{"formula": "ordered FrNaTe0.75Se0.25", "sg": "I4mm", "case": "+1% uniaxial strain along [110]", "xc": "HSE06", "lowest optical phonon frequency at Γ (imaginary shown as negative) [cm⁻¹]": 27.05}